DFT results

NiO (Fm-3m) (ion: O, by: vacancy, directions: 1) was studied in a search for hops corrected in HSE06 (with a learned potential, which alone relaxed some or all structures) (remark: here with no correction for the supercell's size), where its HSE06 migration energy for vacancy-mediated O diffusion along the most favorable pathway equals 2.68 eV.
Within r²SCAN, Pt$_2$SbTe$_3$ (C2/m, no. 12) is found to have a calculated bandgap of 0.00 eV.